compound; space group; system; experimental value; functional; remark; result
SnGe; R-3m; neutral Sn-on-Ge antisite, 28-atom cell, Sn-rich; -; SCAN; doubtful: it includes the strain energy of another functional's geometry; defect formation enthalpy ΔHf 0.0 eV
BeAl2O4; P2_1/m; -; BeAl2O4 (Pnma): formation enthalpy = -2280 kJ/mol (298 K); DFT (PBE); -; formation energy from the elements -2.9 eV per atom
Si9C; R3m; neutral Si vacancy (site 8 of 9), C-rich case, periodic cell with 40 atoms; -; DFT-LDA; doubtful: it includes the strain energy of another functional's geometry; defect formation enthalpy ΔHf 3.1 eV
LiCa3MgB3N6; R-3m; O at the N position, substituted fraction x = 1/12; -; mBJ; -; "total spin magnetic moment of the cell 1 μB; largest atomic spin magnetic moment 0.194 μB"